Q: What does WC give for Sn10Au4Ni (R-3m, rhombohedral)?
A: The computed band gap is 0.00 eV.

Q: What does PET-OMat-S+D3(BJ) (machine-learned potential) give for substitutional Ti on the Cr site in AlRuCrHf (F-43m, cubic) (1 in 8)?
A: The substitution energy is 0.12 eV.

Q: What does DFT-LDA give for a two-dimensional crystal of Sn2HfS6 (C2/m, monoclinic) (2 layers)?
A: The computed smallest direct gap is 1.176 eV.

Task: estimate the OFR2 result for Sn2SrTe3 (P-3m1, trigonal).
Answer: hole mass (harmonic mean over directions) 0.191 m_e

Q: What does r²SCAN+D3(BJ)-ATM give for substitutional Pd on the Nb site in Nb6Mg3O11 (P-3m1, trigonal) (1 in 12)?
A: The substitution energy is 3.89 eV.

Task: estimate the PBEsol+D3(BJ) result for a (010) slab of Be2MgS3 (Cc, monoclinic) (10.9 Å film).
Answer: electron affinity 2.86 eV

Task: estimate the r²SCAN+rVV10 result for Al4NiLaGe2 (R-3m, rhombohedral).
Answer: density of states within about 0.2 eV of the Fermi level 0.197 states/eV per atom

Task: estimate the GGA-PBEsol result for substitutional H on the O site in cubic UO2 (1 in 16).
Answer: lattice constant a 5.356 Å, mean distance from the doped site to its 4 nearest neighbours 2.348 Å and change in volume per atom 0.028 %

Q: What does r²SCAN+rVV10 give for a (100) slab of Al6Ni3PtCo2 (P2/m, monoclinic) (6.1 Å film)?
A: The magnetic moment is 0.18 μB per atom.

Task: estimate the HSE12s result for NiRh2Co5 (Cm, monoclinic) (remark: doubtful: the run may have ended in a false, metastable or unconverged electronic or spin state).
Answer: density of states within about 0.4 eV of the Fermi level 0.367 states/eV per atom, spin polarisation near the Fermi level -29.93 % and largest spin moment on one atom 2.408 μB

Task: estimate the HSE result for neutral Al on the As site (site 1 of 3) in Al7P2As3Sb2 (R3m, rhombohedral) (56-atom cell) (remark: doubtful).
Answer: computed widest gap near the Fermi level 0.589 eV

Task: estimate the HSE result for InAuHf (P-6m2, hexagonal) (remark: doubtful).
Answer: density of states within about 0.4 eV of the Fermi level 0.371 states/eV per atom

Task: estimate the SCAN+rVV10 result for the (001) surface of PdSnS (P213) (9.2 Å film).
Answer: ionization energy 5.21 eV

Task: estimate the GGA-PBEsol result for substitutional Au on the Al site (next to 6 Al and 8 Ru) in Al3Ru2 (I4/mmm, tetragonal) (1 in 15).
Answer: density of states within about 0.4 eV of the Fermi level 0.305 states/eV per atom

Task: estimate the GGA-PBEsol result for substitutional Hf on the Ta site in WTaTi (P3m1, trigonal) (1 in 9).
Answer: density of states within about 0.4 eV of the Fermi level 1.161 states/eV per atom

Task: estimate the r²SCAN+D3(BJ)-ATM result for substitutional Cd on the Re site in ReSTe (F-43m, cubic) (1 in 16) (remark: doubtful).
Answer: substitution energy 2.22 eV

Q: What does r²SCAN+D3(BJ) give for a neutral Ti interstitial in Ti3InS6 (R-3) (40-atom cell, from the pure elements) (remark: doubtful: it relaxed to a cell whose proportions differ from the given one's by over 8%)?
A: The formation energy is -1.24 eV.

Task: estimate the r²SCAN result for the (11-20) surface of ZrTi2Pt3Si3 (P3m1) (4.2 Å film).
Answer: surface energy 2.08 J/m²

Q: What does HSE06+D3 give for a two-dimensional crystal of In2S3 (Cm, monoclinic) (1 layer) (remark: doubtful)?
A: The ionization energy is 7.20 eV.

Q: What does WC give for a neutral Li interstitial defect in InScN2 (C2/c, monoclinic) (32-atom cell, from the pure elements) (remark: doubtful: it includes the strain energy of another functional's geometry)?
A: The formation energy is 3.09 eV.

Q: What does N12 give for Pt4S2Se3Te3 (Cm, monoclinic) (remark: doubtful: it includes the strain energy of another functional's geometry)?
A: The formation energy is -0.29 eV per atom.

Task: estimate the EAM (force field) result for Ti7PtAg4 (C2/m) (remark: doubtful: it relaxed to a cell whose proportions differ from the given one's by over 8%).
Answer: volume 17.5 Å³ per atom

Task: estimate the SG4 result for BiNO4 (Aem2).
Answer: mean electronic relative permittivity 4.105 and long-wavelength refractive index (mean over directions) 2.026

Q: What does BLYP give for In substituting for Si in CdSnSiO5 (C2/c) (1 in 4)?
A: The net spin moment of the cell is 1 μB and the largest spin moment on one atom is 0.237 μB.